Computed values

r2SCAN meta-GGA gives Na4GaI2Cl3 (Cm) an average bond length from I to its 6 closest atoms of 3.170 Å and an average bond length from Cl to its 6 closest atoms of 2.939 Å.